Calculated properties

formula	space group	case	functional	remark	density of states within about 0.4 eV of the Fermi level [states/eV per atom]
monoclinic BiAg3Te4	C2/m	substitutional P impurity at the Te site (P_Te) (next to 4 Ag and 2 Bi), 1 out of 12	r²SCAN	-	0.443
tetragonal Ti2LaSrO6	I-42m	neutral La vacancy (V_La), 40-atom supercell	v2-sregTM	doubtful: the average over energy may be far from the value at the Fermi level itself, and can even change the other way	0.179
orthorhombic Ni6MgAs2P2	Amm2	-	r2SCAN-L	-	0.556
Ca3Au2Zn9	C2/m	-	r2SCAN+SOC	-	0.367